With PBEsol, we obtain for a (110) slab of Pt3Sn2 (space group Pnma) (8.9 Å thick layer) a work function Φ of 4.77 eV.
With HSE12, we obtain for a (100) slab of CuIn2PSe2 (space group I-4m2) (8.2 Å thick layer) an electron affinity of 4.23 eV.
With OFR2, we obtain for Co2Al (space group I4/mcm) a magnetization M of 0.86 μB per atom.
With vdW-DF-cx, we obtain for a (11-20) slab of CoCu2Al3 (space group P3m1) (6.8 Å thick layer) (remark: doubtful) a spin polarization around the Fermi energy of -18.71 %.
With HSE06, we obtain for a (11-20) slab of Ag6InAl (space group R-3) (7.6 Å thick layer) a calculated electronic band gap of 0.00 eV.
With r2SCAN, we obtain for Ca substituting for Sr in Sr2Al3Sn (space group R-3m) (1 in 8) a D(E) averaged from about 0.4 eV below to about 0.4 eV above EF of 0.385 states/eV per atom.
With HSE06, we obtain for a gold-on-copper substitution (Au_Cu) (site 4 of 4) in Mo3Cu4Al4 (space group Cm) (sublattice concentration 1/12) a D(E) averaged from about 0.4 eV below to about 0.4 eV above EF of 0.317 states/eV per atom.
Calculations on a (110) slab of full-Heusler HfNi2Sn (space group Fm-3m) (6.6 Å thick layer) with HSE06 (remark: doubtful: it includes the strain energy of another functional's geometry) yield a surface energy per unit area of 1.74 J/m2.
Calculations on Hf2ZrAuN (space group P4/mmm) with r2SCAN yield a compression modulus of 180 GPa.
With SevenNet-0 (machine-learned potential), we obtain for a neutral germanium-on-silicon antisite (Ge_Si) in GeSiO4 (space group P-421m) (supercell size: 24 atoms, reference: pure elements) an E_f of 3.06 eV.
With WC, we obtain for a (010) slab of InGaAlP3 (space group Cc) (11.9 Å thick layer) an IP of 5.17 eV.
In experiments on undoped Ta2O5 (phase not stated), the band gap is 3.9 eV. With HISS, we obtain for Se substituting for O (site 3 of 3) in Ta2O5 (space group Cmmm) (2% Se) a calculated largest spacing between adjacent energy levels near the Fermi level of 2.858 eV and a calculated highest occupied to lowest unoccupied eigenvalue gap of 2.858 eV.
With HSE06, we obtain for a (11-20) slab of Ge3Si2C (space group P3m1) (5.6 Å thick layer) (remark: doubtful: it includes the strain energy of another functional's geometry) a surface energy per unit area of 0.83 J/m2.
Calculations on Au9CuIn2 (space group P4/mmm) with r2SCAN yield a unit-cell parameter a of 4.141 Å and a unit cell dimension c of 12.34 Å.
With HSE06, we obtain for a neutral Cl vacancy (site 2 of 2) in CsScTl2Cl6 (space group R3) (30-atom cell) (remark: doubtful: the run may have ended in a false, metastable or unconverged electronic or spin state) a calculated largest spacing between adjacent energy levels near the Fermi level of 4.519 eV, a calculated highest occupied to lowest unoccupied eigenvalue gap of 0.000 eV and a highest spin magnetic moment among all atomic sites of 0.282 μB.
Calculations on a barium-on-yttrium substitution (Ba_Y) in A-type Y2O3 (space group P-3m1) (sublattice concentration 1/18) with optB86b-vdW (remark: doubtful: it includes the strain energy of another functional's geometry) yield a substitution energy of 5.15 eV.
With r2SCAN+rVV10, we obtain for RuPdZnGa (space group F-43m) an E_f of -0.43 eV per atom.
With PBEsol, we obtain for As substituting for Si (5-fold site) in SrCuSi3 (space group I4mm) (1 in 27) a substitution energy of 0.07 eV.
With PET-OMat-S (machine-learned potential), we obtain for Rh3NiAl6 (space group P3m1) an E_f of -0.77 eV per atom.
Calculations on a (110) slab of MgHf2S4 (space group C2/m) (10.2 Å thick layer) with v2-sregTM yield a calculated electronic band gap of 0.00 eV.
With PBEsol, we obtain for the (110) surface of LaSb (space group P4/mmm) (8.8 Å film) (remark: doubtful) a D(E) averaged from about 0.2 eV below to about 0.2 eV above EF of 0.531 states/eV per atom.
Calculations on a neutral tellurium-on-sulfur antisite (Te_S) in SnGe2STe2 (space group P3m1) (cell size N_atoms = 24) with HSE12s yield a calculated largest spacing between adjacent energy levels near the Fermi level of 0.652 eV and a calculated highest occupied to lowest unoccupied eigenvalue gap of 0.652 eV.
Calculations on a (110) slab of Pt5B2 (space group C2/c) (9.0 Å thick layer) with GAM yield a work function Φ of 4.97 eV.
Calculations on a neutral hydrogen interstitial defect (H_i) in In6NAs5 (space group Cm) (supercell size: 36 atoms, reference: pure elements) with PET-OMAD-S+D3(BJ) (machine-learned potential) yield an E_f of -0.10 eV.
Calculations on Li2PdBr6 (space group P-31m) with LDA yield an E_f of -1.14 eV per atom.
Calculations on a (110) slab of Cr2Mn3Al (space group P4/mmm) (5.9 Å thick layer) with PBEsol (remark: doubtful) yield a D(E) averaged from about 0.2 eV below to about 0.2 eV above EF of 0.881 states/eV per atom, a spin polarization around the Fermi energy of -37.36 % and a highest spin magnetic moment among all atomic sites of 2.636 μB.
With PBEsol, we obtain for a (110) slab of galena (PbS) (12.5 Å thick layer) a surface energy per unit area of 0.41 J/m2.
With HSE06+D3, we obtain for an ultrathin sheet of HBiSe2O6 (space group Cc) (1 ML) a calculated electronic band gap of 5.18 eV.
Calculations on WPd3 (space group Fmmm) with SOGGA yield a D(E) averaged from about 0.4 eV below to about 0.4 eV above EF of 0.627 states/eV per atom.
Calculations on a sulfur-on-tellurium substitution (S_Te) in a sheet of ScTeI (sublattice concentration 1/12) with LDA (remark: doubtful) yield an electron affinity of 4.69 eV.
Calculations on BaMgAsF (space group P4/nmm) with r2SCAN+SOC (remark: doubtful: it includes the strain energy of another functional's geometry) yield an E_f of -2.32 eV per atom.
Calculations on the neutral germanium vacancy (V_Ge) in TaGe2 (space group P3212) (cell size N_atoms = 27) with PBEsol yield a D(E) averaged from about 0.4 eV below to about 0.4 eV above EF of 0.333 states/eV per atom.